First-principles data

Within LAK on r2SCAN geometries, ZnO (P63mc) with Nb on 2.78% of the Zn sites (1.2×10²¹ cm⁻³) (periodic array of neutral dopants, at the undoped r2SCAN lattice, site symmetry m, no spin-orbit coupling) (remark: not checked against measurements; another form is close in energy, and other methods may prefer it) is found to have a mean energy of the second-lowest majority-spin Nb d level in the conduction band (above the valence band edge) of 4.77 eV, a bottom of the second-lowest majority-spin Nb d level in the conduction band (above the valence band edge) of 4.42 eV, a top of the second-lowest majority-spin Nb d level in the conduction band (above the valence band edge) of 5.12 eV, a filling of the second-lowest majority-spin Nb d level in the conduction band of 0.0 % and a share on Nb of the second-lowest majority-spin Nb d level in the conduction band of 50 %.
C2/m β-Ga₂O₃ with 2.5% Nb substitution on the Ga sublattice (9.5×10²⁰ dopants/cm³) (periodic array of neutral dopants, site beside 6 O, at the undoped r2SCAN lattice, site symmetry m, no spin-orbit coupling) was studied in r2SCAN (remark: not checked against measurements; dopant states pin the Fermi level, so the carrier count is an estimate), where its mean energy of the second-lowest majority-spin Nb d level in the conduction band (above the valence band edge) equals 4.13 eV, its bottom of the second-lowest majority-spin Nb d level in the conduction band (above the valence band edge) equals 4.12 eV, its top of the second-lowest majority-spin Nb d level in the conduction band (above the valence band edge) equals 4.14 eV, its filling of the second-lowest majority-spin Nb d level in the conduction band equals 0.0 % and its share on Nb of the second-lowest majority-spin Nb d level in the conduction band equals 76 %.
Within HSE06 on r2SCAN geometries, R3m-phase InGaZnO₄ doped on the In site at Nb/(Nb + In) = 25 at.% (3.1×10²¹ Nb atoms/cm³) (crystal with Ga and Zn in separate layers, periodic array of neutral dopants, at the undoped r2SCAN lattice, site symmetry 3m, no spin-orbit coupling) (remark: not checked against measurements; another form is close in energy, and other methods may prefer it; its carriers are neither clearly free nor bound) is found to have a mean energy of the second-lowest majority-spin Nb d level in the conduction band (above the valence band edge) of 4.62 eV, a bottom of the second-lowest majority-spin Nb d level in the conduction band (above the valence band edge) of 4.34 eV, a top of the second-lowest majority-spin Nb d level in the conduction band (above the valence band edge) of 4.80 eV, a filling of the second-lowest majority-spin Nb d level in the conduction band of 34 % and a share on Nb of the second-lowest majority-spin Nb d level in the conduction band of 74 %.
In₂O₃ (space group Ia-3) with 6.25% of the In atoms replaced by Nb (1.9×10²¹ cm⁻³) (periodic array of neutral dopants, site beside 6 O, at the undoped r2SCAN lattice, site symmetry 2, no spin-orbit coupling) was studied in r2SCAN (remark: not checked against measurements; another form is close in energy, and other methods may prefer it), where its mean energy of the second-lowest majority-spin Nb d level in the conduction band (above the valence band edge) equals 4.37 eV, its bottom of the second-lowest majority-spin Nb d level in the conduction band (above the valence band edge) equals 3.89 eV, its top of the second-lowest majority-spin Nb d level in the conduction band (above the valence band edge) equals 5.03 eV, its filling of the second-lowest majority-spin Nb d level in the conduction band equals 0.0 % and its share on Nb of the second-lowest majority-spin Nb d level in the conduction band equals 56 %.
Within r2SCAN, R3m-phase InGaZnO₄ doped on the Zn site at Nb/(Nb + Zn) = 25 at.% (3.1×10²¹ Nb atoms/cm³) (crystal with Ga and Zn in separate layers, periodic array of neutral dopants, at the undoped r2SCAN lattice, no spin-orbit coupling) (remark: not checked against measurements; the valence band edge is ill-defined) is found to have a mean energy of the second-lowest majority-spin Nb d level in the conduction band (above the valence band edge) of 5.00 eV, a bottom of the second-lowest majority-spin Nb d level in the conduction band (above the valence band edge) of 4.65 eV, a top of the second-lowest majority-spin Nb d level in the conduction band (above the valence band edge) of 5.23 eV, a filling of the second-lowest majority-spin Nb d level in the conduction band of 0.0 % and a share on Nb of the second-lowest majority-spin Nb d level in the conduction band of 54 %.
Within LAK on r2SCAN geometries, ZnO (P63mc) with Nb on 6.25% of the Zn sites (2.6×10²¹ cm⁻³) (periodic array of neutral dopants, at the undoped r2SCAN lattice, no spin-orbit coupling) (remark: not checked against measurements) is found to have a mean energy of the second-lowest majority-spin Nb d level in the conduction band (above the valence band edge) of 4.80 eV, a bottom of the second-lowest majority-spin Nb d level in the conduction band (above the valence band edge) of 4.32 eV, a top of the second-lowest majority-spin Nb d level in the conduction band (above the valence band edge) of 5.99 eV, a filling of the second-lowest majority-spin Nb d level in the conduction band of 0.0 % and a share on Nb of the second-lowest majority-spin Nb d level in the conduction band of 53 %.